{"compound": "GB diffusion of C in bcc Mo (along the Σ5(210)[001] STGB)", "method": "r2SCAN", "remark": "this method missed its lab check", "E_segr vs the solute in its ground-state site in bulk Mo (<0 = bound) [eV]": -2.31}
{"compound": "N diffusion along the coincidence interface of Mo(110) with TiN(001)", "system": "matched at 12:10 surface cells, rotated by 26.2°, TiN strained by -1.9% and -4.1%", "method": "r2SCAN", "remark": "this method missed its lab check; an idealized interface", "E_segr vs the solute in its ground-state site in bulk Mo (<0 = bound) [eV]": -2.32}
{"compound": "N diffusion along the coincidence interface of Mo(110) with bcc Ta(110)", "system": "matched at 9:8 surface cells, rotated by 19.5°, Ta strained by 1.1% and 1.1%", "method": "PBEsol", "remark": "the same calculation in r2SCAN missed its lab check; an idealized interface; metastable, as the host can rebuild around the defect; the defect probably lies lower away from the interface; an atom of the conductor has entered the other material", "E_segr vs the solute in its ground-state site in bulk Mo (<0 = bound) [eV]": -1.90}